Computed values

Rb4Au3Br (Cmcm)
functional: G0W0 from r²SCAN, before the exciton
calculated band gap by G0W0, before the exciton: 1.33 eV

baddeleyite-type titanium dioxide
functional: G0W0 from r²SCAN, before the exciton
calculated band gap by G0W0, before the exciton: 3.89 eV

wolframite indium tantalate (P2/c, no. 13)
functional: G0W0 from r²SCAN, before the exciton
calculated band gap by G0W0, before the exciton: 5.73 eV

monoclinic GeSiB5 (Cm, no. 8)
functional: G0W0 from r²SCAN, before the exciton
calculated band gap by G0W0, before the exciton: 2.14 eV

monoclinic strontium selenite (P2_1/m, no. 11)
functional: G0W0 from r²SCAN, before the exciton
calculated band gap by G0W0, before the exciton: 6.37 eV

CaTi2SnO6 (Pmc21)
functional: G0W0 from r²SCAN, before the exciton
calculated band gap by G0W0, before the exciton: 3.12 eV

cubic calcium titanate
functional: G0W0 from r²SCAN, before the exciton
calculated band gap by G0W0, before the exciton: 3.74 eV

zinc-blende GaN (F-43m)
functional: G0W0 from r²SCAN, before the exciton
calculated band gap by G0W0, before the exciton: 3.32 eV

monoclinic zirconium molybdate (C2/m, no. 12)
functional: G0W0 from r²SCAN, before the exciton
calculated band gap by G0W0, before the exciton: 4.81 eV